We ran r2SCAN+rVV10 on the band of the Si-O stretch of O bonded to Mo and Si (mixed with the Si-O stretch of OH bonded to Si; Mo-O stretch of O bonded to Mo and Si; one mode per cell) at the reacting site after the step O-MoCl4* + N2H4 → O-MoCl3(NHNH2)* + HCl (earlier: MoCl5 binds at O-H and loses Cl as HCl) on α-cristobalite SiO2(101) surface with 4.9 single silanol groups per nm² (1.6 nm² cell) (remark: not checked against measurements; the product may have lower forms) and found that its infrared intensity I⊥ (per cell, field perpendicular to the surface plane) is 280 km/mol.